Ca$_{3}$NF$_{3}$ (P2$_{1}$/m, No. 11) was studied in DFT (LDA), where its theoretical energy gap equals 2.16 eV. MgPtPdSn (F-43m) was studied in SCAN+rVV10, where its formation enthalpy equals -0.74 eV atom⁻¹. Cu$_{2}$RhTi (P4/mmm, No. 123) was studied in DFT (PBEsol), where its Debye temperature from elastic constants equals 348.4 K. Within DFT (r2SCAN), CuAg$_{2}$SbTe$_{4}$ (I$\bar{4}$2m, No. 121) (+1% uniaxial strain along [100]) is found to have a lattice parameter c of 12.85 angstrom, a ρ$_{calc}$ of 6.030 g/cm³, an average nearest-neighbour interatomic distance of 2.657 angstrom, a minimum first-shell coordination distance d$_{min}$ of Cu of 2.580 angstrom, a longest center-to-vertex distance in the Cu coordination polyhedron of 2.580 angstrom and a mean transverse strain ε$_{trans}$ of -0.408 %. BiBaAs (P2$_{1}$/m, No. 11) was studied in SevenNet-0 (machine-learned potential) (remark: doubtful; without LO-TO splitting), where its maximum zone-center phonon frequency (no LO-TO splitting) equals 160 1/cm. AuGeP (R3m, No. 160) was studied in DFT (r2SCAN), where its effective mass of electrons equals 0.17 m0. Within DFT (r2SCAN), InHgSbSe (R3m, No. 160) is found to have a C$_{44}$ of 16.47 GPa, a Poisson's ratio (Hill) of 0.318, a polycrystalline longitudinal sound velocity of 3.205 km s⁻¹, a transverse sound velocity v$_{t}$ of the polycrystalline aggregate of 1.656 km s⁻¹ and a Debye temperature from elastic constants of 172.7 K. InCr$_{2}$B$_{2}$ (Cmmm, No. 65) (+4.5% uniaxial strain along [010]) was studied in DFT (PBEsol) (remark: without LO-TO splitting), where its maximum zone-center phonon frequency (no LO-TO splitting) equals 918 1/cm. CoCrTa$_{2}$ (Fm$\bar{3}$m, No. 225) was studied in DFT (r2SCAN), where its mean atomic volume equals 14.5 Å³ per atom. Within SevenNet-l3i5 (machine-learned potential), Ga$_{7}$N$_{2}$P$_{5}$ (R3m, No. 160) is found to have a Hill-averaged shear modulus G$_{H}$ of 39.73 GPa, a Hill-averaged Young's modulus of 103.4 GPa, a C$_{11}$ of 139.3 GPa, a C$_{12}$ of 63.01 GPa, a C$_{13}$ of 50.78 GPa and a C$_{33}$ of 175.7 GPa. Al$_{4}$NP$_{2}$As (Pmm2, No. 25) was studied in PET-MAD-S 1.6 (machine-learned potential), where its bulk elastic modulus equals 94 GPa. Sr2Li2HfSe5 (C2/m) was studied in DFT (r2SCAN), where its mean atomic volume equals 24.5 Å³ per atom. In the lab, unstrained ZnGeP2 (chalcopyrite, I-42d) shows a smallest direct gap of 2.37 eV (298 K). chalcopyrite ZnGeP$_{2}$ (I$\bar{4}$2d, No. 122) (+0.5% biaxial strain in the (110) plane) was studied in hybrid DFT (HSE06), where its theoretical E$_{g}$^dir equals 2.109 eV, its ΔE vs. the undeformed cell equals 0.576 meV atom⁻¹ and its avg. in-plane stress (+ = tension) equals 0.909 GPa. ZnAu$_{5}$Ba (I$\bar{4}$m2, No. 119) was studied in HSE12s+SOC (remark: doubtful), where its electronic DOS in a window of about ±0.2 eV centered on the Fermi energy equals 0.374 states/eV per atom. Al2P (P-3m1) was studied in PET-OMat-S (machine-learned potential), where its lowest zone-center optical phonon frequency (negative if imaginary) equals 100.2 1/cm. Within r²SCAN+SOC, AgRhHf$_{4}$ (P4/mmm, No. 123) is found to have a formation enthalpy of -0.38 eV atom⁻¹.